MgCd3Zn2Te3Se3 (space group Cm) / hybrid DFT (HSE06) / energy of mixing from MgCd3Zn2Se6 and MgCd3Zn2Te6 in the Cm structure: 14.74 meV/atom
MgCd3Zn2Te5Se (space group Cm) / hybrid DFT (HSE06) / energy of mixing from MgCd3Zn2Se6 and MgCd3Zn2Te6 in the Cm structure: 22.20 meV/atom